Computed values

Within SevenNet-l3i5 (machine-learned potential), Al2GeS (No. 122) is found to have a G_Hill of 17.87 GPa, a Hill-averaged Young's modulus of 49.12 GPa, a C11 of 81.76 GPa, a C12 of 59.16 GPa, a C13 of 54.19 GPa and a C33 of 86.37 GPa. Within PBEsol, In3Ga2B2P7 (R3m) is found to have a G_Hill of 40.31 GPa, a Hill-averaged Young's modulus of 104.0 GPa, a C11 of 122.4 GPa, a C12 of 58.40 GPa, a C13 of 47.96 GPa and a C33 of 201.1 GPa. Within GFN1-xTB (tight binding), InB4NP4 (No. 160) is found to have a G_Hill of 84.72 GPa, a Hill-averaged Young's modulus of 211.0 GPa, a C11 of 277.4 GPa, a C12 of 76.51 GPa, a C13 of 62.59 GPa and a C33 of 282.9 GPa. beta-Sn3N4 was studied in PBEsol, where its G_Hill equals 31.46 GPa, its Hill-averaged Young's modulus equals 86.49 GPa, its C11 equals 143.1 GPa, its C12 equals 108.7 GPa, its C13 equals 71.50 GPa and its C33 equals 257.3 GPa. Experimentally, Sn3N4 (γ, spinel, Fd-3m) has a shear modulus of 64 GPa (nanoindentation). Within optPBE-vdW, CaSiTeO6 (No. 149) is found to have a G_Hill of 65.33 GPa, a Hill-averaged Young's modulus of 165.6 GPa, a C11 of 288.2 GPa, a C12 of 114.4 GPa and a C13 of 54.31 GPa. Within MACE-MPA-0 (machine-learned potential), CaTi2Ir2 (I4/mmm) is found to have a G_Hill of 35.10 GPa, a Hill-averaged Young's modulus of 95.64 GPa, a C11 of 154.4 GPa, a C12 of 90.43 GPa, a C13 of 98.69 GPa and a C33 of 160.3 GPa. Within PET-MAD-S 1.6 (machine-learned potential), SrMg2PAs (P3m1) is found to have a G_Hill of 41.66 GPa, a Hill-averaged Young's modulus of 97.96 GPa, a C11 of 107.9 GPa, a C12 of 25.42 GPa, a C13 of 23.44 GPa and a C33 of 93.65 GPa. Within MACE-MPA-0+D3(BJ) (machine-learned potential), Si3GeS8 (I-42m) is found to have a G_Hill of 15.20 GPa, a Hill-averaged Young's modulus of 38.30 GPa, a highest Γ-point phonon frequency of the simulation cell of 567.6 cm-1, an E_mix (ref. GeS2 and SiS2, both P42/nmc) of -4.167 meV atom⁻¹ and a Poisson's ratio (Voigt–Reuss–Hill average) of 0.260. Within PBEsol, CdHg3Sn4S4 (No. 8) is found to have a G_Hill of 9.29 GPa, a Hill-averaged Young's modulus of 25.20 GPa, a highest Γ-point phonon frequency of the simulation cell of 238.0 cm-1, an E_mix (ref. HgSnS and CdSnS, both P21/m) of 1.105 meV atom⁻¹, a Poisson's ratio (Voigt–Reuss–Hill average) of 0.356 and a longitudinal wave speed c_L in a polycrystal of 2.402 km s⁻¹. Y3Sc2InN6 (No. 12) was studied in MACE-MPA-0 (machine-learned potential), where its G_Hill equals 116.2 GPa, its Hill-averaged Young's modulus equals 283.5 GPa, its Poisson's ratio (Voigt–Reuss–Hill average) equals 0.220, its longitudinal wave speed c_L in a polycrystal equals 7.515 km s⁻¹, its aggregate shear-wave velocity V_S equals 4.503 km s⁻¹ and its Debye temperature (elastic) equals 624.2 K. Within PET-OMAD-S (machine-learned potential), YSc4AlN6 (P-3m1) is found to have a G_Hill of 138.8 GPa, a Hill-averaged Young's modulus of 337.1 GPa, a C11 of 387.9 GPa, a C12 of 112.1 GPa, a C13 of 88.53 GPa and a C33 of 415.2 GPa. Within SevenNet-0 (machine-learned potential), Ag4HClBr2 (No. 10) is found to have a G_Hill of 8.03 GPa, a Hill-averaged Young's modulus of 22.72 GPa, a Poisson's ratio (Voigt–Reuss–Hill average) of 0.414, a longitudinal wave speed c_L in a polycrystal of 2.961 km s⁻¹, an aggregate shear-wave velocity V_S of 1.132 km s⁻¹ and a Debye temperature (elastic) of 139.0 K.